At the HSE06 on r2SCAN geometries level, a Ga atom (bonded to 4 O; 3.87 Å from the defect) at an O vacancy with one H 3.8 Å away (charge -1; as H on metal; the missing O was bonded to 3 Ga; the metals nearest to the vacant site are Ga at 1.4 Å, In at 2.1 Å, Zn at 2.4 Å, Ga at 3.3 Å and Ga at 3.4 Å) in amorphous multicomponent oxide with In, Ga and Zn cations in a mole ratio of 1:3:2 (remark: such values missed their lab check; a learned potential made the glass; metals trap two of the electrons, and in HSE06 such forms are almost never as stable as charge +1) shows a quadrupole interaction constant C_Q of the ⁷¹Ga nucleus of 11.4 MHz.